Computed values

Compound & Symmetry & Method & Remark & ΔE_mix vs. P4̄m2 In₂GaP₃ and P4̄m2 In₂GaSb₃ [meV/atom] \\
\hline
In8Ga4Sb5P7 & C2 & LDA & doubtful: it includes the strain energy of another functional's geometry & 44.05 \\